First-principles data

| Formula | Symmetry | Case | Theory | Density of states at the Fermi energy [states/eV per atom] | Fermi velocity averaged over the Fermi surface [10⁵ m/s] |
|---|---|---|---|---|---|
| Ni2AgSn | Fm-3m | +0.8% biaxial strain in the (111) plane | revPBE | 0.594 | 5.986 |